DFT results

compound & functional & result \\
\hline
S in a void of the film (site 1, with 1 Ti, 3 Ge and 2 Si as neighbours) at a contact of amorphous Ti0.50(Si,Ge)0.50 on Si0.5Ge0.5, sample 3 & a tunnelling model on HSE06+SOC & log10 of the contact resistivity in Ω cm² -8.69 \\
O hopping along O-Si⁴⁺-O in large amorphous SiO2, model E (around 130: Si-O-Si 131° and 149°) at -2.2% strain & r2SCAN (VASP, on a learned potential's structure) & migration barrier 2.62 eV \\
As dopant occupying Si site 11 in the amorphous Ti₀.₅₀Si₀.₅₀ contact film on Si (wide sample 5, neighboring atoms: 4 Ti and 3 Si) & r2SCAN (our DFT code, on VASP's structure) & segregation energy from the bulk -0.4 eV; shift of the electron barrier 0.012 eV \\
oxygen on a monolayer of Rh on Ir on Ag(111) at +2% strain & BEEF-vdW (VASP, free layers: 3, k points: 12, layers: 6) & O adsorption energy at 1/4 ML -2.36 eV; O adsorption energy from 1/4 to 1/2 ML -1.75 eV \\
S for Si in plane 1 (site 3, with 6 Ti and 2 Si as neighbours) at a contact of amorphous Ti0.50Si0.50 on Si, sample 11 & r2SCAN (VASP, unrelaxed, k points: 6) & segregation energy from the bulk -1.81 eV; shift of the electron barrier -0.031 eV \\
a (10-12) grain boundary in Ru with C in hole 1 & r2SCAN (our DFT code, on a learned potential's structure, mesh ang: 28, transmission mesh ang: 130) & specific resistance 0.668 fΩ m² \\
O/Zn(1 ML)/Os/Re(0001) (ε = +3%) & BEEF-vdW (VASP, free layers: 2, layers: 4, spin orbit: False) & O adsorption energy at 1/4 ML -2.14 eV; upright O vibration at 1/4 ML 348 cm⁻¹ \\
O/Ir/Ir/Os(0001) at +2.45% strain & the mean of r2SCAN and BEEF-vdW & O adsorption energy at 1/4 ML -1.97 eV; change in work function at 1/4 ML 0.11 eV; energy of swapping the top two layers under oxygen 0.00 eV/atom \\
substitutional arsenic impurity at the a-Ni₀.₅₀(Si,Ge)0.50-on-Si₀.₅Ge₀.₅ contact (sample 4, atomic plane 5, Si site 2, first shell of 3 Ge and 1 Si) & DFT-r2SCAN & volume added by the dopant 3.39 Å³; energy left once the dopant is taken out 0.00060 eV; volume change left once the dopant is taken out, in size 0.039 Å³ \\
interfacial Si diffusion step along Si(I)-Si(I)-O in SiO₂ on Si(110) with -0.1% applied strain (structure A, entry 61, 2.31 Å Si-Si bond, 150° Si-O-Si angle) & HSE06 (CP2K, on a learned potential's structure) & energy change in the hop -2.18 eV \\
substitutional aluminum impurity at the a-Ti₀.₅₀(Si,Ge)0.50-on-Si₀.₅Ge₀.₅ contact (sample 3, atomic plane 4, Si site 1, first shell of 1 Ge and 3 Si) & DFT-r2SCAN & volume added by the dopant -1.07 Å³; energy left once the dopant is taken out 0.0022 eV; volume change left once the dopant is taken out, in size 0.75 Å³ \\
(101̄5) grain boundary in ruthenium with sulfur occupying interstitial position 2 & r2SCAN (our DFT code, on a learned potential's structure, mesh ang: 32) & segregation energy per defect -2.02 eV \\